According to r2SCAN meta-GGA, MgAl (Fd-3m) has a volume of 18.7 Å³/atom. According to DFT (PBEsol), ScInAlN3 (P3m1) (P3m1 order with 17% unlike pairs) has a volume of 10.7 Å³/atom. According to PBE+D3(BJ), a sheet of In6Se5S has an electron effective mass of 0.19 m_e. According to DFT (PBE), C15 Ir2Zr has a density of states within about 0.2 eV of the Fermi level of 0.936 states/eV per atom. At the DFT (PBE) level, Al5InP6 (Pmm2) (keeping the InAl5As6 lattice) shows an electron effective mass of 0.35 m_e. At the PBE+D3(BJ) level, SnVS4 (P2/m) (remark: not the ground state) shows a lattice constant a of 5.418 Å, a lattice constant b of 3.437 Å, a lattice constant c of 6.276 Å, a density of 4.234 g/cm³, a mean distance to the nearest neighbour of 2.411 Å and a β of the conventional cell of 90.64 °. At the revPBE level, PbAlLa6 (P4/mmm) shows a density of states within about 0.2 eV of the Fermi level of 1.380 states/eV per atom. According to DFT (PBE), MgCuO2 (P4/mmm) has a density of states within about 0.4 eV of the Fermi level of 0.362 states/eV per atom. At the HSEsol level, wurtzite AlN ((10-10) plane strained biaxially by +0.8%) shows a calculated smallest direct gap of 5.735 eV. Experiment gives unstrained AlN (wurtzite, P63mc) a band gap of 6.2 eV (300 K, direct). According to DFT (PBE), Al2NiTa (I4/mmm) has a density of states within about 0.2 eV of the Fermi level of 0.884 states/eV per atom and a mean Fermi velocity of 2.546 10⁵ m/s. According to r2SCAN+D4, Mg5Zn2O7 (C2/m) (+1.5% uniaxial strain along [010]) has a mean electronic relative permittivity of 3.438 and a long-wavelength refractive index (mean over directions) of 1.854. According to DFT (PBEsol), cubic BaTiO3 (Pm-3m) has an electron effective mass of 0.56 m_e. In the lab, BaTiO3 (P4mm) shows an electron mass of 6.5 m_e.